Simulation summary

At the HSEsol level, the (11-20) facet of trigonal B₂AsSb in P3m1 (thickness t = 5.3 Å) (remark: doubtful: the step to a band edge, which was taken from another method's bands, may not hold here) shows an ionisation energy of 5.7 eV.

At the r2SCAN+rVV10 level, Oᵢ⁰ in trigonal Te (referenced to the elemental phases, 27 atoms per supercell, biaxial ε_∥ = +1% in (0001)) (remark: doubtful: it includes the strain energy of another functional's geometry) shows an E_form of -0.5 eV.

According to PET-MAD-S 1.6+D3(BJ) (machine-learned potential), trigonal In₂TeSe in P3m1 has an elastic modulus C44 of 10.52 GPa and a ν_VRH of 0.264.

According to PBEsol, Zr_Ti⁰ in tetragonal Sr₂ZrTiO₆ in I4/m (40-atom host supercell) has a mean radial displacement of the defect's first coordination shell (positive outward) of 0.085 Å and a maximum change in position of a host atom of 0.156 Å.

At the LAK level, Sb substituting for S in B2S2Te in I41md (1 in 12) (remark: doubtful) shows a net μ_spin per cell of 0.333 μ_B and a largest single-site spin moment (m_max) of 0.062 μ_B.

At the LDA level, Bi_Sn (site 1 of 3) in orthorhombic Sn₃GeO₈ in Pmmm (1 in every 6 substituted) (remark: doubtful: it includes the strain energy of another functional's geometry) shows a ΔE_sub of 3.1 eV.

At the PBE+D3(BJ) level, a sheet of 2H-TaS2 in P63/mmc (2 layers) shows a cleavage energy E_cl of 0.5 J m⁻².

According to r2SCAN, Ga substituting for Fe in FeCoPd2 in Pmmm (1 in 8) (remark: doubtful: it includes the strain energy of another functional's geometry) has a ΔE_sub of -1.0 eV.

At the PBE level, Mg_In in InAs (25% Mg substitution) shows a computed energy gap between occupied and unoccupied states of 0.000 eV.

At the PBE level, the (001) facet of cubic YO in Fm-3m (thickness t = 9.6 Å) shows a mean nearest-neighbour (NN) spacing of 2.321 Å, a film thickness (nucleus to nucleus) of 7.318 Å and a minimum interatomic distance of 2.226 Å.

At the PBE+D3(BJ) level, a 2D form of rhombohedral GaS in R-3m (layer count 3) shows an electron affinity (EA) of 4.0 eV.

According to HSE06@PBE, BiNbC2 in R3m has a computed E_g^dir of 1.372 eV.

At the LDA level, the (10-10) surface of wurtzite BeO in P63mc (7.0 Å film) shows an electron affinity (EA) of 0.7 eV. Experiment gives BeO (P63mc) an electron affinity of 1.5 eV.

At the rev-vdW-DF2 level, Moᵢ⁰ in orthorhombic WMo₃Te₈ in Imm2 (24-atom host supercell) shows a maximum change in position of a host atom of 0.813 Å.

At the PBE level, a (10-10) film of TaMoN2 (about 8 Å thick, with C for the outermost N) shows a mean nearest-neighbour (NN) spacing of 2.133 Å, a vertical height h between the lowest and highest atoms of 6.247 Å and a nearest-neighbour distance from a substitution site to the rest of the slab of 2.062 Å.

At the PBEsol level, the (11-20) facet of trigonal InAlAsSb in P3m1 (thickness t = 6.4 Å) shows a computed electronic band gap of 0.4 eV.